DFT results

Formula	Space group	measured	Theory	Result
orthorhombic CaMoO3	-	-	r²SCAN+U	gain of a spin spiral over the lowest collinear order 0.0 meV per magnetic atom; share of a twist's cost that competing couplings take away 5 %; angle from collinear of the spiral's nearest spins that turn 0.00 °; twist of the spin spiral 0 ° per nm
Mn2Au3Sb3	P-1	-	r²SCAN+rVV10	formation energy -0.16 eV per atom
orthorhombic LuB3O6	Ibam, No. 72	-	DD-r²SCANH with spin-orbit coupling	excess of the least direct gap over the band gap by DD-r2SCANH 0.28 eV
monoclinic Cs10Rb2TiPb5Sn3S4	P21/m, No. 11	-	r²SCAN+rVV10	magnetic moment 0.00 μB per atom
tetragonal Sc2RhIr11Sn2B2	P4mm, No. 99	-	r2SCAN	bulk modulus 269 GPa
Sc3HfIrPt3BiSb3	R3m	-	PBEsol	bulk modulus 129 GPa
hexagonal Ti3Cr3GeSiSb	P-6, No. 174	-	r2SCAN	magnetic moment 0.60 μB per atom
orthorhombic ZnPdGa2Te5	Pnc2, No. 30	-	r²SCAN+rVV10	volume 29.1 Å³ per atom
Bi2MgO6	P42/mnm	optical gap = 1.8 eV (diffuse reflectance)	HSE06	computed band gap 1.04 eV
monoclinic Fe3Ga5O12	Pm, No. 6	-	HSE06	computed band gap 3.78 eV
CdAlSiAs3	C2221	-	HSE06	computed least direct gap 1.82 eV; density 4.61 g/cm³; energy above competing phases 17 meV/atom
monoclinic Y2TaPdS6	P21/c, No. 14	-	r²SCAN+rVV10	volume 19.7 Å³ per atom